Simulation summary

With PBEsol ΔSCF on r2SCAN+rVV10 geometries, we obtain for a surface Ti atom (bonded to 5 O, and to O of the adsorbate; 0.7 Å below the adsorbate-free surface's top heavy atom) beside intact adsorbed EtOH on clean anatase TiO2(101) surface (coverage 0.86 × 10¹⁴ cm⁻²) (remark: its calibration, in a metal, may not carry over; less sure for a transition metal in a compound) a core-level Ti 2p3/2 binding energy (from the vacuum level of the adsorbate-free surface, calibrated to one measured line) of 463.02 eV.

Calculations on a surface Ti atom (bonded to 5 N, and to O of the adsorbate; 0.1 Å below the adsorbate-free surface's top heavy atom; one of 4 alike) beside the adsorbed product of the step W(CO)6 → W(CO)5* + CO* on clean TiN(100) (coverage 0.86 × 10¹⁴ cm⁻²) with r2SCAN ΔSCF on r2SCAN+rVV10 geometries (remark: its lab check passed, but had no case like this; the program warned about the relaxation's electronic state; its calibration, in a metal, may not carry over; the product may have lower forms) yield a core-level Ti 2p3/2 binding energy (from the Fermi level, calibrated to one measured line) of 454.97 eV.

With LAK ΔSCF on r2SCAN geometries, we obtain for a Ti atom (bonded to 1 H at 1.97 Å and 5 N at 2.02 to 2.17 Å; bonded to the added H; 4.1 Å into the electrode from the electrode's other outer plane) at interstitial H (2.7 Å into the electrode from the electrode's outer plane) in a stack of monoclinic HfO2(010) between TiN(001) electrodes with 3.7 more O per nm² (remark: atoms' shifts narrowly missed their lab check; one small model of the interface) a core-level Ti 2p3/2 binding energy (from the Fermi level, calibrated to one measured line) of 454.66 eV and a core-level Ti 2p binding-energy shift (relative to the mean line inside the electrode without the defect) of -0.18 eV.